RPBE gives BaDy2CuO5 in Pnma a static dielectric constant of 25. Experiment gives BaDy2CuO5 (Pnma) a static permittivity of 14.9 (ceramic, microwave frequency).
DFT (r2SCAN) gives gold(III) chloride in P2_1/c, no. 14 a formation energy of -0.4 eV per atom. As measured, it has a formation enthalpy of -118.4 kJ/mol (298 K).